Computed values

At the PBEsol, for the best-conducting or the mean polarisation level, the magnesium zirconium nitride Mg₃Zr₄N₇ (I4/mmm, no. 139) (wavelength: 1064, thickness: 10) shows an energy of the lowest plasmon for the best-conducting or the mean polarisation of 1.42 eV.
According to Boltzmann transport with scattering in proportion to the density of states (r2SCAN's bands fitted to HSE06's, with spin-orbit coupling), Ag3AuIn2Ga2Te8 (P-4) (temperature: 900, bands: hse06, doping: 19) has a Seebeck coefficient with 10¹⁹ electrons per cm³ at 900 K, with scattering in proportion to the density of states of -76 μV/K and a Seebeck coefficient with 10¹⁹ holes per cm³ at 900 K, with scattering in proportion to the density of states of 275 μV/K.